Computed values

[PET-OMat-S (machine-learned potential)] HgSrBaSb2 (Cmc21, No. 36): lowest optical-branch frequency at the BZ center (negative for an imaginary mode) = 30.98 cm⁻¹
[DFT (PBEsol)] Ir5Mn (Cmmm, No. 65): cell volume per atom = 14 Å³ per atom
[SevenNet-0+D3(BJ) (machine-learned potential)] In4Ca2S5O3 (Cm, No. 8): formation energy = -1.4 eV/atom
[B1WC] ZnBeS2 (Pmc21, No. 26): calculated direct band gap = 4.460 eV
[MACE-MPA-0 (machine-learned potential)] MnCa3C4 (C2/m, No. 12) (remark: without LO-TO splitting): ω_max(Γ) = 1506 cm⁻¹
[DFT (r2SCAN)] RuAsSe (P21/c): length of lattice vector a = 6.103 Å, b = 6.088 Å, unit-cell edge length c = 6.172 Å, density = 7.991 g/cm3, average nearest-neighbor distance = 2.448 Å, angle between the a and c axes of the conventional cell = 112.5 deg; vs experiment: density = 8.11 g/cm³ (arsenopyrite type, 298 K, X-ray density)
[DFT (PBEsol)] PtRh2Ir (I-4m2, No. 119): mean density of states in a window of roughly ±0.2 eV centred on E_F = 1.281 states/eV per atom, mean magnitude of the group velocity on the Fermi surface = 4.245 10⁵ m/s, Hill shear modulus = 170.8 GPa, Hill Young's modulus E_H = 434.5 GPa, C11 = 495.9 GPa, C12 = 225.1 GPa
[r²SCAN+rVV10] InGa4P2As3 (R3m), at 2 GPa: calculated band gap = 1.1 eV
[PET-OMat-S (machine-learned potential)] TaHf3C2N2 (P4/mmm, No. 123): Hill shear modulus = 164.2 GPa, Hill Young's modulus E_H = 407.9 GPa, C11 = 486.8 GPa, C12 = 205.9 GPa, C13 = 112.4 GPa, C33 = 537.9 GPa
[r²SCAN-L] Sn8AuAgIr2 (I4/mmm, No. 139): formation energy = -0.1 eV/atom
[DFT (PBEsol)] SnLaRbBr6 (P312, No. 149), +2% isotropic strain within the (11-20) plane: lowest optical-branch frequency at the BZ center (negative for an imaginary mode) = 16.22 cm⁻¹, mean electronic dielectric constant ε_∞ = 3.377, zero-frequency electronic refractive index (directional average) = 1.838
[hybrid DFT (HSE06)] NiLuSiN (P4/nmm, No. 129): mean density of states in a window of roughly ±0.2 eV centred on E_F = 0.223 states/eV per atom
[hybrid DFT (HSE06)] Ga6PdY (P4/mmm, No. 123): calculated band gap = 0.0 eV
[HISS] brownmillerite-type In2Sr2O5, uniaxial strain ∥ [001]: +2%: calculated direct band gap = 3.053 eV
[PET-MAD-S 1.6 (machine-learned potential)] TiNb2Mo3 (Amm2): incompressibility = 153 GPa
[AM05] Ir7Fe (Fm-3m, No. 225), at 10 GPa (remark: not the ground state): cell volume per atom = 13 Å³ per atom
[rev-vdW-DF2] Ti2Hf2O (P4/mmm, No. 123), uniaxial strain ∥ [110]: +2%: mean density of states in a window of roughly ±0.2 eV centred on E_F = 0.803 states/eV per atom, energy relative to the unstrained structure = 3.814 meV/atom, longitudinal stress in uniaxial tension (+) or compression (−) = 3.990 GPa
[PET-MAD-S 1.6 (machine-learned potential)] AlMoV2 (Ama2, No. 40): formation energy = -0.2 eV/atom
[PET-MAD-S 1.6+D3(BJ) (machine-learned potential)] ordered In0.25Al0.75Sb0.5As0.5 (Cm, No. 8), -1.6% isotropic strain within the (010) plane: lowest optical-branch frequency at the BZ center (negative for an imaginary mode) = 36.28 cm⁻¹
[SG4] Ag3Mo (Pmmm, No. 47) (remark: without LO-TO splitting): ω_max(Γ) = 208 cm⁻¹
[PET-OMAD-S (machine-learned potential)] Zn3Cu2 (P-3m1, No. 164): cell volume per atom = 14 Å³ per atom
[r²SCAN+D3(BJ)] 1T-HfS2 (P-3m1, No. 164), uniaxial strain ∥ [1-100]: +3%: cell volume per atom = 23 Å³ per atom
[HISS] Pd2Ni3Co (P2/m, No. 10) (remark: doubtful: the cell isn't fully relaxed): magnetization M = 1.0 μB/atom
[HSEsol+SOC] Li2BaSrSb2 (P-3m1): calculated direct band gap = 1.258 eV, directionally averaged hole effective mass (harmonic mean) = 0.181 m_e